Computed values

According to GGA-PBEsol, silicon dioxide in Pnma has a lowest ω_opt(Γ) (< 0 if imaginary) of 96.04 cm-1.

According to HSE06, MgPtCuIn in F-43m has a bulk elastic modulus of 115 GPa.

According to HSE06+D3(BJ), SbSeCl in P21/m (at the lattice parameters of AsSeCl) has a theoretical lowest direct bandgap of 1.496 eV.

According to HSE06, NbTi3C4 in Cmmm has a theoretical bandgap energy of 0.00 eV.